| Compound | Symmetry | System | Method | Remark | Formation energy [eV] |
|---|---|---|---|---|---|
| Ca2TiPt3Si4 | P-4m2 | neutral Pt vacancy (4-fold site), 30-atom cell, from the pure elements | HSE06 | doubtful: it includes the strain energy of another functional's geometry | 3.90 |
| famatinite-type Ga₃InP₄ | I4̄2m | neutral P_Ga center (site 1 of 2), 32-atom cell, from the pure elements | HSE06 | doubtful: it includes the strain energy of another functional's geometry | 3.25 |
| As₃Sb₂Sc₆Te | C2/m | neutral Te_As center (site 1 of 2), 36-atom cell, from the pure elements | HSE06 | doubtful: it includes the strain energy of another functional's geometry | 0.75 |
| Sr2MnFeO6 | P4/mmm | neutral O vacancy (next to 1 Fe and 1 Mn), 40-atom cell, from the pure elements | r2SCAN+rVV10 | - | 1.69 |
| CsHF | C2/m | neutral Cs vacancy, 24-atom cell, from the pure elements | PBEsol | - | 4.25 |
| B₂CCaPt₂ | I4/mmm | neutral Pt_B center, 30-atom cell, from the pure elements | HSE06 | doubtful: it includes the strain energy of another functional's geometry | 2.91 |
| Mo₃Se₆Te₂W | P6̄m2 | neutral W_Mo center (site 1 of 2), 36-atom cell, from the pure elements | rVV10 | - | 0.39 |
| Ir₅MgMo₄ | P4/mmm | neutral v_Ir center (site 3 of 3), 40-atom cell, from the pure elements | PBEsol | doubtful | 3.58 |
| Y2IrNi | P4/mmm | neutral Ir-on-Ni antisite, 32-atom cell, from the pure elements | PBEsol | - | -0.74 |
| Cu₆TaTe₈V | P4̄m2 | neutral Ta_Te center (next to 3 Cu and 1 Ta), 32-atom cell, from the pure elements | r²SCAN | doubtful: it includes the strain energy of another functional's geometry | 5.17 |
| AlCu₂InPt₂Ti₂ | P4̄m2 | neutral Ti_Al center, 32-atom cell, from the pure elements | PET-OMAD-S (machine-learned potential) | - | 1.05 |
| AuCu₂La₂ | P4/mbm | neutral v_Cu center, 30-atom cell, from the pure elements | mBEEF | doubtful: it includes the strain energy of another functional's geometry | 0.21 |
| GeMn₄SiV₂ | P4/mmm | neutral Va_V center (site 1 of 2), 32-atom cell, from the pure elements | PBEsol | - | 2.82 |
| NbRh₇ | Fm3̄m | neutral Nb_Rh center (next to 12 Rh), 32-atom cell, Nb-rich | PET-OMat-S (machine-learned potential) | - | -2.05 |
| N₃Nb₂Zr | R32 | neutral Cᵢ center, 48-atom cell, from the pure elements | HSE06 | doubtful: it includes the strain energy of another functional's geometry | 4.51 |
| IrGeP | Pmn21 | neutral Ge-on-Ir antisite, 24-atom cell, from the pure elements | MACE-MPA-0 (machine-learned potential) | - | 2.22 |
| Sc8GeAs5 | I-4 | neutral As vacancy (site 2 of 2), 28-atom cell, from the pure elements | r2SCAN+SOC | doubtful: it includes the strain energy of another functional's geometry | 4.07 |
| Sr2Zn3Ga5 | P-4m2 | neutral H interstitial, 30-atom cell, from the pure elements | HSE06 | doubtful: it includes the strain energy of another functional's geometry | 0.01 |
| CaO₆PbSn₂ | Amm2 | neutral Pb_Sn center, 30-atom cell, from the pure elements | HSE06 | - | 2.73 |
| Ge₃SbTe₄Y₈ | R3̄m | neutral Te_Ge center, 32-atom cell, from the pure elements | r2SCAN+SOC | doubtful: it includes the strain energy of another functional's geometry | -0.86 |
| Mg2Pd4AuBi | R-3m | neutral Mg-on-Bi antisite, 32-atom cell, from the pure elements | PBEsol | - | -0.83 |
| CoCuSnBi | P3m1 | neutral Bi interstitial, 36-atom cell, from the pure elements | PET-OMat-S (machine-learned potential) | doubtful: the cell, or its vacuum, may be too small for this result | 1.96 |
| AsHfSbZr | P6̄m2 | neutral v_As center, 32-atom cell, from the pure elements | PET-MAD-S 1.6 (machine-learned potential) | - | 4.20 |
| Cd₄SSe₂Te | Amm2 | neutral Teᵢ center, 32-atom cell, from the pure elements | LDA | doubtful: it includes the strain energy of another functional's geometry | 1.20 |